DFT results

Crystal	Space group	Method	Result
VCrGe	Pnma	r2SCAN meta-GGA	electrons per atom (filled shells, V 3d) 3.9; band centre from the Fermi level (filled shells, V 3d) -2.08 eV; electrons per atom (filled shells, Cr 3d) 5.1; band centre from the Fermi level (filled shells, Cr 3d) -2.28 eV; electrons per atom (filled shells, Ge 4s) 1.4; band centre from the Fermi level (filled shells, Ge 4s) -9.76 eV
Ba2InGaO5	Cmc21	r2SCAN meta-GGA	electrons per atom (filled shells, Ga 4s) 0.5; band centre from the valence band top (filled shells, Ga 4s) -5.24 eV; electrons per atom (filled shells, Ga 4p) 0.8; band centre from the valence band top (filled shells, Ga 4p) -3.12 eV; electrons per atom (filled shells, O 2p) 5.1; band centre from the valence band top (filled shells, O 2p) -1.49 eV
FeNiRh	I4mm	r2SCAN meta-GGA	electrons per atom (filled shells, Fe 3d) 6.5; band centre from the Fermi level (filled shells, Fe 3d) -3.77 eV; electrons per atom (filled shells, Ni 3d) 8.8; band centre from the Fermi level (filled shells, Ni 3d) -2.55 eV; electrons per atom (filled shells, Rh 4d) 8.4; band centre from the Fermi level (filled shells, Rh 4d) -2.91 eV
V(SO4)F3	Pbcn	r2SCAN+rVV10	electrons per atom (filled shells, F 2p) 5.4; band centre from the valence band top (filled shells, F 2p) -4.06 eV
GdTaO4	I41/a	r2SCAN meta-GGA	electrons per atom (filled shells, Gd 5d) 1.1; band centre from the valence band top (filled shells, Gd 5d) -2.86 eV; electrons per atom (filled shells, Gd 4f) 7.1; band centre from the valence band top (filled shells, Gd 4f) -1.98 eV; electrons per atom (filled shells, Ta 5d) 2.4; band centre from the valence band top (filled shells, Ta 5d) -3.28 eV
Ba3GaSe4Cl	Pnma	r2SCAN+rVV10	electrons per atom (filled shells, Ba 5p) 6.0; band centre from the valence band top (filled shells, Ba 5p) -12.38 eV; electrons per atom (filled shells, Ga 4s) 1.0; band centre from the valence band top (filled shells, Ga 4s) -7.22 eV; electrons per atom (filled shells, Ga 4p) 1.9; electrons per atom (filled shells, Se 4p) 5.1
MgMn2S4	I41/amd	r2SCAN meta-GGA	electrons per atom (filled shells, Mn 3d) 5.2; band centre from the valence band top (filled shells, Mn 3d) -3.23 eV; electrons per atom (filled shells, S 3p) 5.0; band centre from the valence band top (filled shells, S 3p) -3.01 eV
Fe2Ir3Zn	P4/mmm	r2SCAN meta-GGA	electrons per atom (filled shells, Fe 3d) 6.4; band centre from the Fermi level (filled shells, Fe 3d) -4.08 eV; electrons per atom (filled shells, Ir 5d) 8.2; band centre from the Fermi level (filled shells, Ir 5d) -3.16 eV; electrons per atom (filled shells, Zn 3d) 10; band centre from the Fermi level (filled shells, Zn 3d) -7.27 eV
TiV2Ru5B2	P4/mbm	r2SCAN meta-GGA	electrons per atom (filled shells, B 2p) 2.5; band centre from the Fermi level (filled shells, B 2p) -4.58 eV
SrIn2I8	C2/m	r2SCAN+rVV10	electrons per atom (filled shells, In 5s) 1.0; band centre from the valence band top (filled shells, In 5s) -5.74 eV; electrons per atom (filled shells, In 5p) 1.6; electrons per atom (filled shells, I 5p) 5.3; band centre from the valence band top (filled shells, I 5p) -1.32 eV
NaScGe2O6	C2/c	r2SCAN meta-GGA	electrons per atom (filled shells, O 2p) 5.0; band centre from the valence band top (filled shells, O 2p) -1.94 eV
Ba2Ni2Ge2N	C2/m	r2SCAN meta-GGA	electrons per atom (filled shells, Ba 5p) 6.0; band centre from the Fermi level (filled shells, Ba 5p) -13.59 eV; electrons per atom (filled shells, Ni 3d) 8.7; band centre from the Fermi level (filled shells, Ni 3d) -2.42 eV; electrons per atom (filled shells, Ge 4s) 1.6; band centre from the Fermi level (filled shells, Ge 4s) -8.56 eV
La4Mn5Si4O22	C2/m	r2SCAN+U	electrons per atom (filled shells, Si 3p) 0.9; band centre from the valence band top (filled shells, Si 3p) -5.84 eV; electrons per atom (filled shells, O 2p) 5.0; band centre from the valence band top (filled shells, O 2p) -4.07 eV
C12H17NO4	C2/c	r2SCAN+rVV10	electrons per atom (filled shells, C 2p) 2.8; band centre from the valence band top (filled shells, C 2p) -4.56 eV; electrons per atom (filled shells, H 1s) 0.6; band centre from the valence band top (filled shells, H 1s) -5.09 eV; electrons per atom (filled shells, O 2p) 4.7; band centre from the valence band top (filled shells, O 2p) -2.61 eV
K3IBrCl	P21/m	r2SCAN+rVV10	electrons per atom (filled shells, K 3p) 6.0; band centre from the valence band top (filled shells, K 3p) -11.99 eV; electrons per atom (filled shells, I 5p) 5.7; band centre from the valence band top (filled shells, I 5p) -0.54 eV; electrons per atom (filled shells, Br 4p) 5.8; band centre from the valence band top (filled shells, Br 4p) -1.05 eV
Sn3(BF4)F5	P21/c	r2SCAN+rVV10	electrons per atom (filled shells, Sn 5s) 1.8; band centre from the valence band top (filled shells, Sn 5s) -2.86 eV; electrons per atom (filled shells, Sn 5p) 0.8; band centre from the valence band top (filled shells, Sn 5p) -3.41 eV; electrons per atom (filled shells, B 2p) 0.8; band centre from the valence band top (filled shells, B 2p) -6.74 eV